First-principles data

At the r2SCAN+rVV10 level, an SnS-type monolayer of SnS (at -1% biaxial strain, relaxed from a polar start) (remark: not checked against measurements) shows a valence band edge E_v at the zone centre relative to the vacuum above the top surface of -4.875 eV and an E_CBM at Γ w.r.t. the vacuum above the top surface of -3.081 eV.

According to rev-vdW-DF2, Ir(CH2CHCH2)3* → Ir(CH2CHCH2)2(CH2CHCH)* + H* on Ir(111) (remark: this method missed its lab check; the barrier may be too low, as DFT didn't follow the whole path; no saddle, as the path falls straight to the products) has a top of the proposed energy profile, referenced to the adsorbed reactant of 0.26 eV and a highest energy on the proposed pathway, relative to the vapour-phase reactant of -1.10 eV.

According to r2SCAN+rVV10, magnesium-doped zinc blende ZnO, 33.3 at.% on the cation sublattice (stress-free, one quasi-random Zn32Mg16O48 cell) (remark: not checked against measurements) has an energy difference from the wurtzite phase, E − E_wurtzite of 28.4 meV per formula unit.

At the PBEsol (partly with r2SCAN force constants) + T-matrix and Boltzmann transport level, the oxygen monovacancy (V_O) in wurtzite zinc monoxide (neutral, averaged over directions) (remark: the same calculation in r2SCAN missed its lab check; a lower structure may have been missed; this charge state may not be the stable one) shows a defect density threshold for 10% suppression of κ_ph at T = 300 K of 1.9e+19 per cm³ and a defect density threshold for 50% suppression of κ_ph at T = 300 K of 3.2e+20 per cm³.

According to rev-vdW-DF2//r2SCAN+rVV10, the etch step CF4(g) → CF3 (on 1 O) + F (on 1 Zr) (CF4 breaking its C-F bond) on unmodified (-111) face of monoclinic-phase ZrO2 (1.33 nm² cell) (remark: not checked against measurements) has an activation energy from the adsorbed state of 1.90 eV, a transition-state energy relative to the separated reactants of 1.65 eV, an activation barrier in the reverse direction of 3.54 eV and an overall barrier (largest rise from any state to a later one) of 1.90 eV.

At the rev-vdW-DF2//PBE0-D3(BJ) level, the gas-phase reaction Nb2I10 → 2 NbI5 (remark: not checked against measurements) shows a ΔH_298 of dissociation of 50.0 kJ/mol.

According to LAK on r2SCAN geometries, an O atom (bonded to 1 In and 2 Zn at 1.92 to 2.08 Å) in a-InGaZnO (In:Ga:Zn = 1:3:6) (defect-free, quenched sample 2) (remark: such values missed their lab check; a learned potential made the glass) has a ¹⁷O quadrupolar coupling constant C_Q of 4.93 MHz.

According to transition-state theory on r2SCAN-D4//PBE0-D3(BJ), the gas-phase reaction Si2Cl6 + H2O → Si(SiCl3)Cl2(OH) + HCl (remark: not checked against measurements; the barrier from the reactants' complex may be much higher) has a log10(k_obs/s⁻¹) under pseudo-first-order conditions, 100 Pa co-reactant, 200 °C of -3.7, a log10(k_obs/s⁻¹) under pseudo-first-order conditions, 100 Pa co-reactant, 300 °C of -2.6 and a log10(k_obs/s⁻¹) under pseudo-first-order conditions, 100 Pa co-reactant, 400 °C of -1.8.

According to binary-encounter-Bethe (BEB) theory on Hartree-Fock orbitals with an ωB97M-V threshold, gaseous TiCl2(NMe2)2 (name: dichlorobis(dimethylamido)titanium) (remark: not checked against measurements; Hartree-Fock's electronic state may differ from DFT's) has an electron-impact total ionization cross section (TICS) at 10 eV of 0.218 Å², an electron-impact total ionization cross section (TICS) at 12 eV of 0.722 Å², an electron-impact total ionization cross section (TICS) at 15 eV of 2.85 Å², an electron-impact total ionization cross section (TICS) at 20 eV of 8.05 Å², an electron-impact total ionization cross section (TICS) at 30 eV of 15.8 Å² and an electron-impact total ionization cross section (TICS) at 50 eV of 22.5 Å².

At the r2SCAN+rVV10 on rescaled r2SCAN geometries level, an oxygen interstitial defect (O_i) in Al3Ru2 [I4/mmm] (most stable site, O taken from O2 gas) (remark: not checked against measurements) shows a solution energy E_sol excluding zero-point energy of -1.26 eV and an impurity solution energy after r2SCAN zero-point correction of -1.22 eV.

According to transition-state theory on optB88-vdW//r2SCAN+rVV10, the reaction Hf(NMe2)4 → Hf(NMe2)3* + NMe2* (Hf(NMe2)4 = tetrakis(dimethylamido)hafnium) at a full inhibitor layer of methoxytrimethylsilane (bound by SiMe3(OMe) → SiC4H11O* + ½ H2; 2.5 per nm²) on Ru(0001) (clean surface) (1.57 nm² cell, gas at 10 Pa) (remark: not checked against measurements; from a constrained structure, not a true saddle; the inhibitors move aside, over an unknown barrier; the product can fall back, so it assumes a further step that takes 1 s; with estimated vibrations) has a base-10 logarithm of the per-site net rate in s⁻¹ at 150 °C, assuming no competing reactions of -16.2, a base-10 logarithm of the per-site net rate in s⁻¹ at 250 °C, assuming no competing reactions of -16.9 and a base-10 logarithm of the per-site net rate in s⁻¹ at 350 °C, assuming no competing reactions of -17.4.

At the optB88-vdW//rev-vdW-DF2 level, CrB-type tantalum monoboride (remark: not checked against measurements) shows a formation energy per atom of -0.76 eV/atom.

At the PBE0-D3(BJ)//ωB97X-D3(BJ) level, the gas-phase dissociative ionization e⁻ + GaMe2(vinyl) → GaMe(vinyl)⁺ + CH3 + 2 e⁻ (remark: not checked against measurements) shows an E_th (thermochemical, 0 K) of 9.12 eV.

At the DFT-r2SCAN level, C trapped at a vacancy in Ti [P63/mmc] (C next to 6 Ti) shows a shortest carbon-titanium distance of 2.06 Å, an offset of the carbon atom from the closest occupied titanium site (perfect-crystal position) of 2.00 Å and a distance from C to the nearest Ti vacancy of 3.5 Å.

According to scalar-relativistic Hartree-Fock, the isolated neutral S–Te diatomic system (lowest electronic state found, relative to the separate atoms) (remark: not checked against measurements; the basis may hold a barely bound electron too tightly) has an E_int at R = 0.4 Å of 2811.0 eV.

According to r2SCAN ΔSCF on r2SCAN+rVV10 geometries, a Si atom (in C4H13N2Si; bonded to H and 2 N, and to O of the surface) of reacted SiH(NMe2)3 (split into C4H13N2Si (on O) and C2H6N (on Si)) on dried a-SiO2 with strained, exposed Si atoms and 1.4 free OH groups per nm² (coverage 0.69 per nm²) (remark: its lab check passed, but had no case like this; one small patch, and a learned potential made the glass; the surface is metastable, as it has a lower form; other products may be lower) has a Si 2p3/2 BE (vs. E_vac of the adsorbate-free surface, one-point calibration to experiment) of 107.13 eV, a silicon 2p3/2 core-electron binding energy shift (ΔCEBE) from the same level in the substrate of -1.68 eV, an initial-state component of the Si 2p3/2 binding energy shift with respect to the substrate line of -1.44 eV and a relaxation contribution to the Si 2p3/2 chemical shift with respect to the substrate peak of -0.24 eV.

According to DFT-HSE06, an O atom (bonded to 1 Zn at 2.06 Å and 3 Hf at 2.15 to 2.20 Å; 4.7 Å from the defect's centre; 2.6 Å into the amorphous HfO2 from the interface) at an O vacancy (charge +2; 5.8 Å into the amorphous HfO2 from the interface) in a stack of amorphous HfO2/amorphous InGa3Zn2O8 heterostructure (remark: one small model of the interface) has a ground-state O partial charge from intrinsic atomic orbitals of -0.88 e.

According to transition-state theory on rev-vdW-DF2//r2SCAN+rVV10, tetrakis(dimethylamido)molybdenum adsorbed on a full inhibitor layer of acetic acid (bound by AcOH → C2H3O2* + ½ H2; 5.6 per nm²), less one molecule per cell, on bare (100) face of TiN (1.78 nm² cell, gas at 10 Pa) (remark: not checked against measurements; its electronic state is in doubt; with estimated vibrations) has a log₁₀ of the equilibrium fractional surface coverage of the undissociated molecule at 250 °C, reactions excluded of -6.8.

At the HSE06 on r2SCAN geometries level, an O atom (bonded to 2 In and 1 Ga; to 3 In and 1 Ga without the defect; 3.30 Å from the defect) at an O vacancy holding two H (charge +2; as one H on metal and a hydroxyl; the missing O was bonded to 2 In, 1 Ga and 1 Zn; nearest metals Zn at 2.0 Å, Ga at 2.1 Å, In at 2.6 Å, In at 2.7 Å and Ga at 3.3 Å) in a-InGaZnO4 (low density, 4.75 g/cc) (remark: such values missed their lab check; a learned potential made the glass) shows a ¹⁷O quadrupolar coupling constant C_Q of 2.42 MHz.

According to DFT-HSE06, a Si atom (bonded to 1 N at 1.88 Å and 2 C at 2.03 to 2.05 Å; 0.0 Å from the defect's centre; 0.4 Å into the 4H-SiC from the interface) at a Si dangling bond (backed by two C and one N) (charge -1; 0.4 Å into the 4H-SiC from the interface) in a stack of nitrided SiO2 layer on (11-20)-oriented 4H-SiC (remark: one small model of the interface) has a ground-state Si partial charge from intrinsic atomic orbitals of 0.37 e.

At the r2SCAN+rVV10 level, a C atom (in C3H7Cl2Si; bonded to 3 H and C) of the adsorbed product of the step Si-H* + Si(nPr)Cl3 → Si-Si(nPr)Cl2* + HCl on (2×1)-reconstructed Si(100) surface with each dimer atom capped by one H (coverage 0.85 per nm²) (remark: the product may have lower forms) shows a bonded C–H distance of 1.09 Å, a d_C-C of 1.52 Å and a vertical position with respect to the top non-H surface atom prior to adsorption of 3.6 Å.

According to LAK on r2SCAN geometries, a Ga atom (bonded to 4 O; to 5 O without the defect; 3.55 Å from the defect) at an O vacancy holding two H (charge +2; as one H on metal and a hydroxyl; the missing O was bonded to 2 Ga and 1 Zn; nearest metals Ga at 1.8 Å, Ga at 1.9 Å, Zn at 2.1 Å, Ga at 2.5 Å and Ga at 3.7 Å) in a-InGaZnO (In:Ga:Zn = 2:1:1) (remark: such values missed their lab check; a learned potential made the glass) has a nuclear quadrupole coupling constant C_Q of ⁷¹Ga of 20.5 MHz.

According to r2SCAN+rVV10, Ga-doped wurtzite AlN with Ga on 8.33% of cation sites (stress-free, one quasi-random Al44Ga4N48 cell) has a cell volume per cation of 20.90 Å³, an axial ratio of 1.606 and an average internal parameter u of 0.3810.

At the DFT-PBEsol level, monoclinic Hf0.5Zr0.5O2 of space group P21/c doped with Al (6.25% of cation sites) and Si (3.12% of cation sites), compensated by vacancies on 1.56% of O sites (stress-free, one quasi-random Zr15Hf14Al2SiO63 cell) shows a one third of the trace of the static dielectric tensor at fixed strain of 19.3, a lowest eigenvalue of the clamped static dielectric tensor of 16.3, an intermediate principal static dielectric constant (strain-clamped) of 19.1 and a largest principal static relative permittivity ε^S of 22.6.

At the rev-vdW-DF2 level, AlBr2 adsorbed on Al/Sc-terminated Al3Sc(111) (remark: this method missed its lab check) shows a ΔE_f (vs. Al(s), HBr(g), H2(g)) of -3.38 eV.

At the optB88-vdW//r2SCAN+rVV10 level, the reaction C2H3O2* + H* → AcOH at a full inhibitor layer of acetic acid (bound by AcOH + OH* → C2H3O2* + H2O; 3.4 per nm²) on native oxide of tungsten, modeled as amorphous WO3 with 4.1 OH per nm² (1.46 nm² cell) (remark: r2SCAN+rVV10 missed its lab check on layers' densities and losses; a higher saddle may lie on the way; one patch of a glass that a learned potential made) shows a kinetic barrier of 0.77 eV.

At the ωB97M-V/SMD//B3LYP-D4 level, the reaction H2O + Zr(OH)3(NH2) → NH3 + Zr(OH)4 in aqueous solution (undissociated molecules at 1 mol/L in pure water, no explicit solvent) (remark: checked against only a few measurements) shows a ΔG_rxn at 25 °C of -66.4 kJ/mol and a reaction electronic energy of -38.8 kJ/mol.

At the PBEsol + defect scattering theory level, N substituting for Rh in an off-center position in RhSi (rhodium monosilicide) [Pnma] (remark: not checked against measurements; only the initial slope, as a whole at.% may add far less; may depend on the cell's size) shows an isotropic average of the dilute-limit defect resistivity per at.% of 219 μΩ cm per at.%.

According to ωB97M-V//PBE0-D3(BJ), the gas-phase reaction Se(OiPr)2 → Se(OH)(OiPr) + propene (remark: not checked against measurements) has a ΔH_rxn at 298 K of 73.1 kJ/mol, a free energy change ΔG for the reaction at 298 K, 1 bar of 16 kJ/mol, a free energy change ΔG for the reaction at 500 K, 1 bar of -24 kJ/mol and a free energy change ΔG for the reaction at 700 K, 1 bar of -64 kJ/mol.

At the rev-vdW-DF2//r2SCAN+rVV10 level, the etch reaction AlF3(s) + en(g) → AlF3(en)(g) (en = ethylenediamine) of AlF3 (bulk) [R-3c] (remark: only r2SCAN+rVV10 has a lab check's verdict) shows an overall reaction energy, normalized per atom removed of 0.88 eV.

According to ωB97X-D3(BJ), gaseous TiCl3(NHtBu) (name: (tert-butylamido)trichlorotitanium) has a minimum Ti–Cl distance between central atom and ligand of 2.183 Å, a max. central atom-ligand distance d(Ti-Cl) of 2.197 Å, a Ti–N distance of 1.819 Å, a smallest Cl–Ti–Cl bond angle of 110 °, a maximum bond angle θ(Cl-Ti-Cl) of 111 ° and a smallest angle between Ti–Cl and Ti–N bonds at the same Ti atom of 105 °.

According to transition-state theory on r2SCAN+rVV10, the ligand transfer F* + SnCl4 → Cl* + SnFCl3, which hands Cl to a top Al atom (originally bonded to 2 O and 2 F) on amorphous Al2O3 surface with an F coverage of 7.2 nm⁻² (1.11 nm² cell) (remark: this method missed its lab check on barriers; a higher saddle may lie on the way; a lower path may exist; one patch of a glass that a learned potential made; the products lie above the transition state; the surface is metastable, as it has a lower form) has a log10 of the rate of passing over the activation barrier in s⁻¹ per available site, gas reactant at 1 Torr, 150 °C of -0.1, a log10 of the rate of passing over the activation barrier in s⁻¹ per available site, gas reactant at 1 Torr, 250 °C of -0.1, a log10 of the rate of passing over the activation barrier in s⁻¹ per available site, gas reactant at 1 Torr, 350 °C of -0.1, a log10(k/s⁻¹) from the adsorbed state at 150 °C of 4.0, a log10(k/s⁻¹) from the adsorbed state at 250 °C of 5.5 and a log10(k/s⁻¹) from the adsorbed state at 350 °C of 6.5.